First-principles data

Calculations on the O4 Pd1 Sb1 (1 1 1̄) surface [P2₁/c, #14] with r2SCAN yield an ionization energy of 6.76 eV. With r2SCAN, we obtain for the (110) surface of Mn3Al2Si3O12 [Ia-3d] an ionization energy of 4.79 eV. With r2SCAN, we obtain for a (0 0 1) slab of Zr₃N₄ (zirconium nitride) [Cmcm, #63] an ionization energy of 5.45 eV. With r2SCAN, we obtain for a (0 1 0) slab of Na₂Mo₃Se₄ (sodium molybdenum selenide) [P1̄, #2] an ionization energy of 3.12 eV. Calculations on the (100) surface of La2RhTaO7 [Imma] with r2SCAN yield an ionization energy of 3.53 eV. With r2SCAN+rVV10, we obtain for a (0001) slab of SrSnSe₂ (strontium tin selenide) [R3̄m, #166] an ionization energy of 4.78 eV. Calculations on a (0 1 0) slab of CuInTe₂ (copper indium telluride) [Pmc2₁, #26] with r2SCAN+rVV10 yield an ionization energy of 4.78 eV. With r2SCAN, we obtain for a (0 0 1) slab of NaAlP₂ (sodium aluminum phosphide) [P2₁2₁2₁, #19] an ionization energy of 3.11 eV. Calculations on a (1 0 0) slab of Ba₃SnS₅ (barium tin sulfide) [P4/ncc, #130] with r2SCAN yield an ionization energy of 4.62 eV. Calculations on the (11-20) surface of Ba24HgHf5O36 [P-3] with r2SCAN yield an ionization energy of 3.50 eV. With r2SCAN, we obtain for the Cd1 Ge2 Ni1 O6 (0 1 0) surface [C2/c, #15] an ionization energy of 6.37 eV. Calculations on a (1 0 1) slab of BaMgSe₂ (barium magnesium selenide) [Pnma, #62] with r2SCAN yield an ionization energy of 4.72 eV.